Simulation summary

r²SCAN+rVV10 run on bare Cu(111) surface, surface Cu atom (bonded to 9 Cu, and to Cl of the adsorbate; level with the adsorbate-free surface's top heavy atom; one of 6 alike) beside the adsorbed product of the step MoOCl4 → MoOCl3* + Cl*, coverage 1.14 per nm² (remark: may be in another magnetic state; the product may have lower forms) finished: minimum Cu–Cu bond length = 2.49 Å, length of the longest copper–copper bond = 2.56 Å, d(Cu–Cl_ads) = 2.41 Å